{"formula": "Li2FeIO6", "sg": "#148", "xc": "r2SCANh", "computed Eg [eV]": 3.09}
{"formula": "sodium niobium oxide (NaNbO3)", "sg": "#161", "xc": "HSE06", "computed Eg [eV]": 4.28, "measured": "NaNbO3 (orthorhombic perovskite, Pbcm): band gap 3.45 eV"}
{"formula": "CaTh(AsO4)2", "sg": "#119", "xc": "HSE06", "computed Eg [eV]": 6.06}
{"formula": "CuBeAlTe3", "sg": "I-42d", "xc": "HSE06", "computed Eg [eV]": 2.33}
{"formula": "Zn2GeSiAs4", "sg": "#82", "xc": "HSE06", "computed Eg [eV]": 1.44}
{"formula": "KTlF2", "sg": "#225", "xc": "HSE06", "computed Eg [eV]": 5.79}
{"formula": "Li5B4C6", "sg": "C2/m", "xc": "r2SCAN+rVV10", "computed Eg [eV]": 0.00}
{"formula": "S3O8", "sg": "#1", "xc": "HSE06", "computed Eg [eV]": 6.09}
{"formula": "LaCuTeSe", "sg": "#11", "xc": "HSE06", "computed Eg [eV]": 1.28}
{"formula": "double perovskite strontium copper tungstate", "xc": "r2SCAN", "computed Eg [eV]": 0.76}
{"formula": "TiPN3", "sg": "#15", "xc": "HSE06", "computed Eg [eV]": 2.44}
{"formula": "lead monoxide (PbO)", "sg": "#129", "xc": "DD-r2SCANH with spin-orbit coupling", "computed Eg [eV]": 2.71, "measured": "band gap 1.92 eV (α-PbO litharge, tetragonal)"}